* LaAuO3 [Ama2]: LDA effective mass of electrons 2.79 m0
* KInGe2O6 [C2/c]: HSE06 volume 13.5 A^3/atom
* lithium chromite [P2/c]: PBEsol mean bond length between the Cr site and its 4 nearest neighbours 1.961 Å
* ScSbNi2O6 [R3]: r²SCANh (remark: not the ground state) net magnetic moment μ 0.40 μ_B/atom